DD-RSH-CAM run on GeO8P2Sr (space group No. 15), substitutional arsenic impurity at the phosphorus site (As_P), 1/8 substitution finished: theoretical widest gap near the Fermi level = 8.944 eV, theoretical gap between filled and empty levels = 8.944 eV
rev-vdW-DF2 run on F12In2PdPt (space group No. 12) finished: formation energy = -1.84 eV/atom
PBEsol run on Ba3Al2O6 (space group I4/mmm) finished: theoretical band gap = 1.60 eV
optB86b-vdW run on GaMg4SiSn2Sr4 (space group No. 6) (remark: doubtful: it includes the strain energy of another functional's geometry) finished: energy of mixing from Sr2Mg2SiSn and Sr2Mg2GaSn in the P21/m structure = -2.758 meV/atom
r²SCAN run on MoPO4F (space group C2/c) finished: net magnetic moment = 0.29 μB/atom
HSE06 run on NiO4Ta (space group No. 109), (110)-oriented surface, 11.6 Å thick film finished: electron affinity = 6.78 eV
LDA run on B2 AlPd (space group No. 221), substitutional nickel impurity at the palladium site (Ni_Pd), 1/16 substitution finished: density of states within about 0.4 eV of the Fermi level = 0.338 states/eV per atom
BEEF-vdW run on K2PbSeTe (space group No. 2), substitutional gold impurity at the lead site (Au_Pb), 1/6 substitution finished: net spin moment of the cell = 1.001 μB, largest spin moment on one atom = 0.149 μB
r²SCAN run on Sc4CSn2 (space group I4/mmm) finished: lattice constant a = 4.451 Å, lattice constant c = 14.95 Å, density = 4.814 g/cm³, mean distance to the nearest neighbour = 2.479 Å, shortest distance between two atoms = 2.225 Å
SevenNet-0 (machine-learned potential) run on BiI3Zn3 (space group No. 6) finished: bulk modulus = 16 GPa
PBEsol run on rhombohedral perovskite AlLaO3, substitutional carbon impurity at the aluminum site (C_Al), 1/8 substitution finished: net spin moment of the cell = 1 μB, largest spin moment on one atom = 0.217 μB
PET-OMat-S (machine-learned potential) run on HgZn3STe3 (space group P3m1), neutral Te vacancy (next to 3 Hg and 1 Zn), 32-atom cell, from the pure elements finished: formation energy = 0.86 eV
r2SCAN+D3(BJ)-ATM run on CaCdHP (space group No. 186), (11-20)-oriented surface, 4.2 Å thick film finished: ionization energy = 4.85 eV
HSE06 run on InMgPt (space group No. 107), (100)-oriented surface, 8.7 Å thick film (remark: doubtful: it includes the strain energy of another functional's geometry) finished: surface energy = 1.23 J/m2
r²SCAN run on Br5Cs2FRe (space group No. 107), neutral missing bromine atom (v_Br) (site 1 of 2), supercell of 36 atoms (remark: not the ground state) finished: net spin moment of the cell = 13 μB, largest spin moment on one atom = 2.261 μB
r²SCAN run on NiRh3 (space group No. 47) finished: lattice constant a = 2.668 Å, lattice constant b = 3.694 Å, lattice constant c = 5.272 Å
HISS run on AlCoCu6 (space group No. 123) finished: density of states within about 0.4 eV of the Fermi level = 0.235 states/eV per atom, largest spin moment on one atom = 1.980 μB
HSE06 run on PbSSnTe (space group No. 47) (remark: doubtful: it includes the strain energy of another functional's geometry) finished: energy of mixing from PbSnS2 and PbSnTe2 in the P4/mmm structure = 75.48 meV/atom
HSE06 run on PtSi2Ti (space group No. 31), (100)-oriented surface, 6.0 Å thick film (remark: doubtful: it includes the strain energy of another functional's geometry) finished: surface energy = 1.22 J/m2
r²SCAN run on D022 VAl3 (space group I4/mmm), Ta substituting for Al (site 2 of 2), 1 in 27 finished: density of states within about 0.4 eV of the Fermi level = 0.341 states/eV per atom
r²SCAN run on Ba2Pt6GaAs (space group R-3m), (11-20) surface, 10.0 Å film finished: mean distance to the nearest neighbour = 2.613 Å, distance between the film's outermost nuclei = 9.120 Å, shortest distance between two atoms = 2.427 Å
r²SCAN run on A15 Nb3Si, substitutional manganese impurity at the silicon site (Mn_Si), 12.5% Mn substitution finished: density of states within about 0.4 eV of the Fermi level = 0.910 states/eV per atom
PBEsol run on Ba2CdO6Po (space group No. 225), substitutional phosphorus impurity at the polonium site (P_Po), 1/4 substitution finished: substitution energy = -3.01 eV
r2SCAN+SOC run on InAlTe3 (space group R3m) finished: density of states within about 0.4 eV of the Fermi level = 0.279 states/eV per atom
HSE06 run on CoSi4 (space group No. 152), substitutional arsenic impurity at the silicon site (As_Si) (site 2 of 3), 1/24 substitution finished: density of states within about 0.4 eV of the Fermi level = 0.161 states/eV per atom
BLYP+D3 run on AlPS4 (space group C2/m), sheet, 1 layer (remark: doubtful: it includes the strain energy of another functional's geometry) finished: formation energy = -0.65 eV/atom
r²SCAN run on Al2Co5Ir (space group No. 38), neutral missing cobalt atom (v_Co) (site 2 of 3), supercell of 32 atoms (remark: doubtful: a reported test of magnetic order or of stability may not show what is said of it) finished: density of states within about 0.4 eV of the Fermi level = 0.663 states/eV per atom, spin polarisation near the Fermi level = -54.16 %, net spin moment of the cell = 32.69 μB, largest spin moment on one atom = 2.137 μB
r2SCAN+SOC run on Ga4Y (space group No. 74) finished: theoretical band gap = 0.00 eV
rMS-RPBEl run on ordered InP0.5Sb0.5 (space group No. 122), (110)-oriented surface, 6.6 Å thick film (remark: doubtful: it includes the strain energy of another functional's geometry) finished: surface energy = 0.43 J/m2
PBEsol run on Al5NiPt2Ru2 (space group No. 123), neutral aluminum on the platinum site (Al_Pt), 40 atoms per supercell, pure elements as reference finished: formation energy = 1.86 eV
r2SCAN+SOC run on C2MoTa (space group No. 3) finished: density of states within about 0.4 eV of the Fermi level = 0.565 states/eV per atom
r²SCAN run on Ba2CoN2 (space group No. 139), (001)-oriented surface, 19.0 Å thick film finished: net magnetic moment = 0.59 μB/atom